Calculated properties

When hexagonal Cu2Ir3La (P6/mmm, No. 191) is calculated with HSE06, the calculated electronic band gap is 0.00 eV.
When tetradymite-type Bi2Te2Se (R-3m) (-3% uniaxial strain along [1-100]) is calculated with PET-OMat-S+D3(BJ) (machine-learned potential), the lowest q = 0 optical phonon frequency ν_opt (minus sign if imaginary) is 37.93 cm⁻¹.
We ran MACE-MPA-0 (machine-learned potential) on orthorhombic Ag2TeO4 (Fddd, No. 70) (remark: doubtful: it relaxed to a cell whose proportions differ from the given one's by over 8%) and found that its atomic volume is 16.9 Å3/atom.
We ran optPBE-vdW on tetragonal CuTa8 (I4/mmm, No. 139) and found that its density of electronic states g(E) within roughly 0.2 eV on either side of the Fermi level is 0.974 states/eV per atom.
When Y6Zn2AlIn3 (I4mm) is calculated with PET-MAD-S 1.6 (machine-learned potential) (remark: without LO-TO splitting), the ω_max(Γ) is 230 cm⁻¹.
We ran MACE-MPA-0 (machine-learned potential) on rhombohedral Cd4SnS2Te3 (R3m, No. 160) and found that its atomic volume is 34.0 Å3/atom.
We ran r²SCAN+D3(BJ) on tetragonal In2S2Se (I4_1md, No. 109) (remark: doubtful) and found that its harmonic average of the effective mass of holes over crystal directions is 0.797 m₀.
When cubic RbNaTe (F-43m, No. 216) is calculated with LDA, the atomic volume is 39.5 Å3/atom.
We ran r²SCANh on Ga7P3As3Sb (R3m) (+1.2% uniaxial strain along [0001]) and found that its calculated minimum vertical band gap is 0.630 eV, its E_strained − E_unstrained is 1.521 meV per atom and its tension-positive uniaxial stress is 1.808 GPa.
When Ca2Cu2Sn (Cmmm) is calculated with r2SCAN (remark: doubtful: it relaxed to a cell whose proportions differ from the given one's by over 8%), the bulk modulus is 52 GPa.
When orthorhombic As2S3 (Pnma, No. 62) is calculated with rVV10 (remark: without LO-TO splitting), the ω_max(Γ) is 365 cm⁻¹.
When trigonal BaLi2O2 (P-3m1, No. 164) is calculated with LDA, the harmonic average of the effective mass of holes over crystal directions is 1.659 m₀.
When orthorhombic ZnFeOsTa (Imm2, No. 44) is calculated with PET-OMat-S (machine-learned potential), the highest phonon frequency at q = 0 for the cell used in the calculation is 225.7 cm⁻¹.
When rhombohedral CaKI3 (R-3, No. 148) is calculated with LDA (remark: doubtful: it includes the strain energy of another functional's geometry), the formation enthalpy is -1.87 eV/atom.
We ran rev-vdW-DF2 on orthorhombic SnAuSb2 (Cmmm, No. 65) (at a pressure of 0.5 GPa) and found that its atomic volume is 27.1 Å3/atom.
When cubic FeMg2H6 (Fm-3m, No. 225) is calculated with vdW-DF, the electron effective mass is 0.91 m₀.